DFT (r2SCAN) run on WReIrB6 (Cm) finished: atomic volume = 9 A^3/atom
hybrid DFT (HSE06) run on LiBa4SbSe3 (P63/mmc) finished: calculated minimum direct band gap = 2.12 eV
DFT (r2SCAN) run on NbVO2 (R-3m) finished: crystal density = 6.44 g/cm³, cohesive energy of the solid = 6.39 eV/atom, D(EF) = 0.50 per eV per atom
DFT (r2SCAN) run on NaPt2As2 (P21/m) finished: atomic volume = 19 A^3/atom